MACE-MPA-0 (machine-learned potential) run on Ni2Pt6Ta (space group C2/m) (remark: without LO-TO splitting) finished: top zone-centre optical mode = 187 cm-1
PET-MAD-S 1.6+D3(BJ) (machine-learned potential) run on ZnGaF5 (space group Immm) (remark: without LO-TO splitting) finished: top zone-centre optical mode = 688 cm-1
SevenNet-l3i5 (machine-learned potential) run on SnCdGeO5 (space group C2/c) (remark: without LO-TO splitting) finished: top zone-centre optical mode = 776 cm-1
MACE-MPA-0 (machine-learned potential) run on PaAsSe (space group P4/nmm) (remark: without LO-TO splitting) finished: top zone-centre optical mode = 167 cm-1
PET-OMat-S (machine-learned potential) run on IrPtNiSi3 (space group Pmm2) (remark: without LO-TO splitting) finished: top zone-centre optical mode = 431 cm-1
SevenNet-l3i5 (machine-learned potential) run on Cd2InFe3 (space group P4/mmm) (remark: without LO-TO splitting) finished: top zone-centre optical mode = 255 cm-1
MACE-MPA-0 (machine-learned potential) run on TaRhCoCu (space group F-43m) (remark: without LO-TO splitting) finished: top zone-centre optical mode = 210 cm-1
SevenNet-l3i5 (machine-learned potential) run on CuMgAlSe3 (space group Cm) (remark: without LO-TO splitting) finished: top zone-centre optical mode = 358 cm-1
r2SCAN+D3(BJ) run on C5H4N2O2 (space group P21/m), at a pressure of 1 GPa (remark: without LO-TO splitting) finished: top zone-centre optical mode = 3272 cm-1
SevenNet-l3i5 (machine-learned potential) run on InCuGd (space group P-62m) (remark: without LO-TO splitting) finished: top zone-centre optical mode = 158 cm-1
PET-OMat-S (machine-learned potential) run on ordered Ba0.5Sr0.5FeO3 (space group P4/mmm) (remark: without LO-TO splitting) finished: top zone-centre optical mode = 478 cm-1
PET-OMAD-S (machine-learned potential) run on NiCa4O6 (space group R-3c) (remark: without LO-TO splitting) finished: top zone-centre optical mode = 556 cm-1